DFT results

Q: What does PBEsol give for TiHfCN in #123?
A: The density of states within about 0.4 eV of the Fermi level is 0.303 states/eV per atom.

Task: estimate the r²SCAN+SOC result for WMoTe4 in #31.
Answer: density of states within about 0.4 eV of the Fermi level 0.283 states/eV per atom

Task: estimate the rev-vdW-DF2 result for a neutral V-on-W antisite (site 2 of 3) in W3VS8 in Pmm2 (24-atom cell) (remark: doubtful).
Answer: density of states within about 0.4 eV of the Fermi level 0.354 states/eV per atom

Q: What does PBE+D3 give for Sr2In2GaPb in #156 (remark: doubtful)?
A: The density of states within about 0.4 eV of the Fermi level is 0.452 states/eV per atom.

Task: estimate the WC result for a neutral Sr-site vacancy in Sr2Co2O5 in #123 (36-atom host supercell) (remark: doubtful).
Answer: density of states within about 0.4 eV of the Fermi level 0.476 states/eV per atom and spin polarisation near the Fermi level -76.69 %

Q: What does PBE give for a neutral lattice vacancy in alpha-Ti in #194 (36-atom host supercell)?
A: The density of states within about 0.4 eV of the Fermi level is 1.301 states/eV per atom.

Q: What does PBEsol give for Pb-site Bi in Ag5Pb2O6 in #162 (substituted fraction x = 1/4)?
A: The density of states within about 0.4 eV of the Fermi level is 0.090 states/eV per atom.

Q: What does revTPSS give for Hf3Zr3C4N2 in P321?
A: The density of states within about 0.4 eV of the Fermi level is 0.299 states/eV per atom.

Q: What does PBE give for AgCu5Sn2 in #38?
A: The density of states within about 0.4 eV of the Fermi level is 0.259 states/eV per atom.

Q: What does PBE give for Rh?
A: The density of states within about 0.4 eV of the Fermi level is 1.348 states/eV per atom.

Task: estimate the PBEsol result for CoNiSi4 in R-3m.
Answer: density of states within about 0.4 eV of the Fermi level 0.217 states/eV per atom

Q: What does PBEsol give for a sheet of LaTe3?
A: The density of states within about 0.4 eV of the Fermi level is 0.706 states/eV per atom.